Simulation summary

Formula & Symmetry & measured & Method & Remark & Result \\
\hline
Mn4PCl5 & I41/amd & - & r2SCAN+U & - & misfit strain for the best simple symmetry-preserving match to Ni(001) 5.1 % \\
lithium fluoride & P6$_{3}$/mmc & LiF (Fm-3m): formation enthalpy = -616 kJ/mol, or -3.192 eV/atom (298 K) & r²SCAN & - & formation energy per atom -3.1 eV atom⁻¹ \\
IrMn$_{2}$Te & P4/nmm & - & r²SCAN & - & energy of the lowest non-ferromagnetic order relative to the ferromagnetic state -237 meV per magnetic atom \\
MnCoLaO$_{6}$ & P312 & - & r²SCAN & the magnetic order is undecided & energy of the lowest non-ferromagnetic order relative to the ferromagnetic state -188 meV per magnetic atom \\
OsTiP & P$\bar{6}$2m & - & r²SCAN & - & formation energy per atom -0.9 eV atom⁻¹ \\
Li2MgF4 & Imma & - & HSE & - & computed smallest direct band-gap energy E$_{g}$,dir 9.89 eV \\
Nd2CrO4 & I4/mmm & - & r²SCAN & - & density ρ 6.88 g/cm^3 \\
FeAg$_{2}$F$_{6}$ & P4$_{2}$/m & - & r2SCAN+U & - & lattice mismatch strain on Fe(001) (best symmetry-preserving match) 0.1 % \\